First-principles data

With r²SCAN molecular dynamics, we obtain for one impact of a neutral 15 eV Ar atom on Cl-covered monoclinic HfO₂(-111) with 2.3 terminal (on-top) and 6.9 bridging Cl per nm² (incident along the normal, aimed at a point 0.1 Å from the highest Hf atom, on a line that passes 0.10 Å from Hf at the top and 1.27 Å from O 1.5 Å below the top, slab at 0 K, depths below the host's highest atom, negative above it) (remark: one trajectory, not a mean) a kinetic energy of the slab (at 54.8 fs) of 5.80 eV, a kinetic energy of the slab (at 68.4 fs) of 5.08 eV, a kinetic energy of the slab (at 81.9 fs) of 4.74 eV, a kinetic energy of the slab (at 95.1 fs) of 3.82 eV, a kinetic energy of the slab (at 108.2 fs) of 3.42 eV and a kinetic energy of the slab (at 121.3 fs) of 3.49 eV. With r²SCAN molecular dynamics, we obtain for one impact of a neutral 25 eV H atom on structurally rearranged model of a-Si₃N₄ with F and NH species (θ = 0°, impact point 0.1 Å from the uppermost Si atom, impact parameter 0.69 Å to an F at +0.6 Å and 0.10 Å to an Si at −0.8 Å relative to the top, Ts = 0 K, depth positive below the highest host atom, negative above) (remark: one trajectory, not a mean; a learned potential made the glass) a kinetic energy of the slab (at 57 fs) of 1.40 eV. Calculations on one impact of a neutral 50 eV Ar atom on (100) surface of silicon, initially bare with p(2×2) buckled dimers, after addition of 13.5 fluorine atoms per square nanometer (incident along the surface normal, impact point 0.1 Å from the centre of the widest gap among the topmost atoms, path 1.44 Å from F at 0.5 Å below the top and 0.89 Å from Si at 3.5 Å below the top, substrate at 0 K, depths relative to the highest host atom, positive downward) with r²SCAN molecular dynamics (remark: one trajectory, not a mean) yield a kinetic energy of the slab (at 515.3 fs) of 2.55 eV. With r²SCAN molecular dynamics, we obtain for one impact of a neutral 25 eV Ar atom on α-quartz (SiO₂) (0001) with 9.7 geminal silanols per nm² and 5.6 per nm² of added HCl (θ = 0°, impact point 0.1 Å from the uppermost Si atom, impact parameter 1.22 Å to an Cl at +0.6 Å and 0.10 Å to an Si at −1.1 Å relative to the top, Ts = 0 K, depth positive below the highest host atom, negative above) (remark: the total energy wasn't well conserved; one trajectory, not a mean) a kinetic energy of the slab (at 35.9 fs) of 10.18 eV, a kinetic energy of the slab (at 47.9 fs) of 12.85 eV, a kinetic energy of the slab (at 94.4 fs) of 8.68 eV, a kinetic energy of the slab (at 170.9 fs) of 9.59 eV, a kinetic energy of the slab (at 212 fs) of 8.24 eV and a kinetic energy of the slab (at 289.3 fs) of 6.36 eV. Calculations on one impact of a neutral 50 eV Ar atom on unpassivated a-Al₂O₃ (impinging along the normal, 0.1 Å from the highest Al atom, its line 0.10 Å from an Al 0.5 Å down from the top and 1.69 Å from an O at the top, 0 K slab, depth counted downward from the host's highest atom, negative above it) with r²SCAN molecular dynamics (remark: one trajectory, not a mean; a learned potential made the glass) yield a kinetic energy of the slab (at 259 fs) of 14.03 eV. With r²SCAN molecular dynamics, we obtain for one impact of a neutral 50 eV Ar atom on Mo(110)(2×1)-O at half-monolayer coverage, threefold-hollow sites (perpendicular incidence, aimed 0.1 Å off the highest Mo atom, path 1.77 Å from O (1.1 Å above the top) and 1.78 Å from O (1.1 Å above the top), substrate at 0 K, depths from the host's highest atom, positive downward, negative above) (remark: one trajectory, not a mean) a kinetic energy of the slab (at 27.6 fs) of 30.65 eV, a kinetic energy of the slab (at 35.9 fs) of 26.51 eV, a kinetic energy of the slab (at 43.8 fs) of 20.38 eV, a kinetic energy of the slab (at 51.6 fs) of 21.77 eV, a kinetic energy of the slab (at 67.3 fs) of 18.24 eV and a kinetic energy of the slab (at 75.1 fs) of 15.96 eV. Calculations on one impact of a neutral 25 eV Ar atom on 1L-WSe₂ (normal incidence, aimed 0.1 Å from the highest W atom, path passing 1.84 Å from one top Se and 1.87 Å from another, slab at 0 K, depth below the host's highest atom (negative above)) with r²SCAN molecular dynamics (remark: one trajectory, not a mean) yield a kinetic energy of the slab (at 154.6 fs) of 10.39 eV and a kinetic energy of the slab (at 283.2 fs) of 3.90 eV. Calculations on one impact of a neutral 35 eV Ar atom on clean (111)-oriented copper surface (0° off normal, aimed 0.1 Å from the uppermost Cu, initial line of flight 0.10 Å from top Cu and 1.36 Å from Cu at depth 2.1 Å, T_sub = 0 K, depth w.r.t. the uppermost host atom (+ below, − above)) with r²SCAN molecular dynamics (remark: one trajectory, not a mean) yield a kinetic energy of the slab (at 517.2 fs) of 4.63 eV. Calculations on one impact of a neutral 15 eV Ar atom on chlorine-terminated Si₀.₅Ge₀.₅ (100) in the 2×1 reconstruction with singly capped dimer atoms (incident along the surface normal, aim point 0.1 Å from the topmost Si, trajectory 0.64 Å from Cl (1.9 Å above the top) and 0.10 Å from a top Si, T = 0 K, depth measured down from the topmost host atom (negative above)) with r²SCAN molecular dynamics (remark: one trajectory, not a mean) yield a kinetic energy of the slab (at 60 fs) of 9.59 eV, a kinetic energy of the slab (at 98.3 fs) of 5.87 eV, a kinetic energy of the slab (at 182.3 fs) of 3.62 eV, a kinetic energy of the slab (at 266.3 fs) of 4.86 eV, a kinetic energy of the slab (at 350.3 fs) of 5.31 eV and a kinetic energy of the slab (at 434.3 fs) of 3.75 eV. With r²SCAN molecular dynamics, we obtain for one impact of a neutral 50 eV Ar atom on bare TiN(100) (incident at 75° from the normal, on a line that passes 1.63 Å from N at the top and 1.45 Å from Ti 0.2 Å below the top, slab at 0 K, depths below the host's highest atom, negative above it) (remark: one trajectory, not a mean) a kinetic energy of the slab (at 152 fs) of 1.61 eV and a kinetic energy of the slab (at 193.5 fs) of 1.23 eV.